Computed values

The carbon-vacancy pair (C(O)–v(O)) in α-quartz O2Si (net spin moment: 1 μB for charge -1, 0 μB for charge -2) was studied in DD-r2SCAN, where its ΔQ (-1/-2) equals 2.15 amu^½ Å and its largest shift in atomic position between the relaxed -1 and -2 charge states equals 0.28 Å.